Simulation summary

crystal	symmetry	theory	result
Li5Ni7O12	P1	r2SCAN	shear modulus 78 GPa; Young's modulus 198 GPa
Hf6Mo11O48Ru	Cm	r2SCAN+rVV10	shear modulus 22 GPa; Young's modulus 56 GPa
Ba4Sn3O10	Cmce	DD-r2SCANH with spin-orbit coupling	excess of the least direct gap over the band gap by DD-r2SCANH 0.02 eV
Ti3Ni4Al2	P-3m1	r2SCAN	formation energy -0.6 eV per atom
NaCo4O8	R-3m	r2SCAN	density 4.26 g/cm³; energy above competing phases 34 meV/atom; cohesive energy 4.55 eV/atom
Ca7Pd8GeTe8O48	P3	r2SCAN	formation energy -1.4 eV per atom
Hf2N3Zr2(101) surface	C2/m	r2SCAN+rVV10	surface energy 2.0 J/m²
Al7Co2Fe2	I4/mmm	r2SCAN	shear modulus 115 GPa; Young's modulus 278 GPa